{"compound": "ordered WAsI₀.₅Br₀.₅", "space_group": "No. 6", "method": "rev-vdW-DF2", "formation energy [eV per atom]": 0.07}
{"compound": "ordered YSc₁.₅AlIn₀.₅N₄", "space_group": "No. 25", "method": "DFT-PBE", "mean distance from Al to its 6 nearest neighbours [Å]": 2.208}
{"compound": "SiC", "space_group": "No. 156", "system": "B_C (site 4 of 5), 1 in 20", "method": "DFT-PBEsol", "remark": "doubtful", "substitution energy [eV]": 2.05}
{"compound": "iron nickel boride (Fe₃NiB₄)", "space_group": "No. 6", "system": "C_B (site 1 of 4), 12.5% C", "method": "DFT-PBEsol", "density of states within about 0.4 eV of the Fermi level [states/eV per atom]": 0.652, "spin polarisation near the Fermi level [%]": -40.83, "net spin moment of the cell [μB]": 3.885, "largest spin moment on one atom [μB]": 0.915}
{"compound": "cesium palladium carbide (Cs₂PdC₂)", "space_group": "No. 164", "system": "(112̄0) face, 5.7 Å film", "method": "HSE06@PBE", "calculated band gap [eV]": 1.74}
{"compound": "ordered W₀.₅Mo₀.₅S₀.₅Te₁.₅", "space_group": "No. 156", "system": "Br_S, under +2.4% of biaxial strain in the (0001) plane (on the ordered crystal's own axes), 1 in 4", "method": "rev-vdW-DF2", "lattice constant a [Å]": 3.523, "lattice constant c [Å]": 13.62, "mean distance from the doped site to its 3 nearest neighbours [Å]": 2.681, "change in volume per atom [%]": 1.269}
{"compound": "ordered LiBr₀.₂₅Cl₀.₇₅", "space_group": "No. 221", "method": "DFT (LDA)", "hole mass (harmonic mean over directions) [m_e]": 1.117, "shear modulus (Hill average) [GPa]": 25.39, "Young's modulus (Hill average) [GPa]": 62.45, "energy of mixing from LiCl and LiBr in the Fm-3m structure [meV/atom]": 13.22, "Poisson's ratio (Hill average)": 0.230, "longitudinal speed of sound in a polycrystal [km/s]": 5.154}
{"compound": "ScBSe3", "space_group": "I-4m2", "system": "under -1.5% of biaxial strain in the (001) plane (on the ordered crystal's own axes)", "method": "rVV10", "density of states within about 0.4 eV of the Fermi level [states/eV per atom]": 0.238}
{"compound": "ordered Hf₀.₂₅Zr₀.₅Ti₀.₂₅Si", "space_group": "No. 6", "method": "DFT-PBE", "mean distance from Hf to its 7 nearest neighbours [Å]": 2.750}
{"compound": "ordered NiGe₀.₅Si₀.₅(010) slab", "space_group": "No. 11", "system": "6.8 Å film", "method": "optB86b-vdW", "density of states within about 0.2 eV of the Fermi level [states/eV per atom]": 0.448}
{"compound": "Pb₂GeSi₃C₃Sn₃", "space_group": "No. 8", "method": "DFT-PBE", "remark": "doubtful", "density of states within about 0.4 eV of the Fermi level [states/eV per atom]": 0.258}
{"compound": "zirconium tantalum niobium nitride (Zr₂TaNb₅N₅)", "space_group": "No. 25", "system": "Sb_Nb (site 4 of 5), 1 in 10", "method": "DFT-PBEsol", "density of states within about 0.4 eV of the Fermi level [states/eV per atom]": 0.519}
{"compound": "tantalum arsenide (TaAs₂)", "space_group": "No. 12", "system": "(100) face, 8.1 Å film", "method": "RPBE", "work function [eV]": 4.49}
{"compound": "CSi₇(112̄0) slab", "space_group": "No. 156", "system": "9.1 Å film", "method": "DFT-PBE", "remark": "doubtful: it includes the strain energy of another functional's geometry", "surface energy [J/m²]": 0.70}
{"compound": "Hg2TeSe", "space_group": "P-4m2", "method": "PBE+D4", "bulk modulus [GPa]": 43}
{"compound": "GeCrTe3", "system": "neutral Te-on-Cr antisite in a sheet, 30-atom cell, from the pure elements", "method": "DFT-PBEsol", "formation energy [eV]": 1.11}
{"compound": "1T-Nb₂CS₂", "system": "two-dimensional (2D) nanosheet, 1 layer", "method": "PET-OMat-S (machine-learned potential)", "remark": "doubtful: it includes the strain energy of another functional's geometry", "formation energy [eV per atom]": -0.87}
{"compound": "alpha-Ga2O3", "space_group": "R-3c", "measured": "band gap = 5.1 eV (α, corundum)", "method": "DFT-PBEsol", "calculated band gap [eV]": 2.71}
{"compound": "ordered AlP₀.₂As₀.₈", "space_group": "No. 8", "system": "Va_Al⁰ (site 4 of 5), 30-atom cell", "method": "DFT (LDA)", "largest spin moment on one atom [μB]": 0.092}
{"compound": "GaAl3N4", "space_group": "P3m1", "system": "neutral Al vacancy (site 1 of 3), 32-atom cell", "method": "DFT (LDA)", "mean outward shift of the defect site's first shell of neighbours [Å]": 0.207, "largest shift of a host atom [Å]": 0.224}
{"compound": "GeSi₅", "space_group": "No. 36", "system": "Va_Si⁰ (site 2 of 5), 36-atom cell", "method": "DFT-PBE", "remark": "doubtful: the moment doesn't fit the electron count, so bands are partly filled on this k-mesh", "net spin moment of the cell [μB]": 0.682, "largest spin moment on one atom [μB]": 0.145}
{"compound": "SnSiGe2O8", "space_group": "C2", "method": "DFT-PBEsol", "mean distance from Si to its 4 nearest neighbours [Å]": 1.630, "mean distance from Ge to its 4 nearest neighbours [Å]": 1.753}
{"compound": "indium aluminum oxide (InAlO₃)", "space_group": "No. 160", "system": "(112̄0) face, 9.7 Å film", "method": "DFT-PBEsol", "mean distance to the nearest neighbour [Å]": 1.897, "distance between the film's outermost nuclei [Å]": 8.595, "shortest distance between two atoms [Å]": 1.725}
{"compound": "PbAl2SnO6", "space_group": "R3", "method": "DFT-PBEsol", "volume [Å³ per atom]": 10.9}
{"compound": "ordered Al₀.₁₂₅Ga₀.₈₇₅N", "space_group": "No. 156", "method": "PET-MAD-S 1.6+D3(BJ) (machine-learned potential)", "volume [Å³ per atom]": 11.1}
{"compound": "intermetallic FeCo₃PtNi₃", "space_group": "No. 115", "system": "Mn_Co (next to 4 Co, 4 Ni and 4 Pt), 1 in 12", "method": "DFT (LDA)", "density of states within about 0.4 eV of the Fermi level [states/eV per atom]": 1.199, "spin polarisation near the Fermi level [%]": -41.24, "net spin moment of the cell [μB]": 39.75, "largest spin moment on one atom [μB]": 2.759}
{"compound": "Li₂GaPTe(110) slab", "space_group": "No. 123", "system": "10.2 Å film", "method": "PET-OMAD-S (machine-learned potential)", "surface energy [J/m²]": 0.33}
{"compound": "ordered Hf₀.₇₅Zr₀.₂₅S₀.₂₅Se₁.₇₅", "space_group": "No. 8", "method": "PBE+D3(BJ)", "volume [Å³ per atom]": 24.0}
{"compound": "Mo(110) slab", "system": "13.4 Å film", "measured": "Mo (Im-3m): mean surface energy = 2.6 J/m²", "method": "revPBE", "remark": "doubtful: it includes the strain energy of another functional's geometry", "surface energy [J/m²]": 2.74}
{"compound": "BSb", "space_group": "No. 42", "system": "two-dimensional (2D) nanosheet, 3 layers", "method": "DFT (LDA)", "remark": "doubtful: the cells may differ in a second way, such as a distortion that only some of them made, so their differences needn't come from the stated change", "electron affinity [eV]": 4.90}
{"compound": "gallium arsenide (GaAs)", "system": "Ga_As⁰, 32-atom cell, As-rich", "method": "DFT-r2SCAN", "remark": "doubtful: it includes the strain energy of another functional's geometry", "formation energy [eV]": 3.39}
{"compound": "cristobalite-like GeSe₂", "space_group": "No. 122", "method": "PET-OMat-S (machine-learned potential)", "volume [Å³ per atom]": 29.9}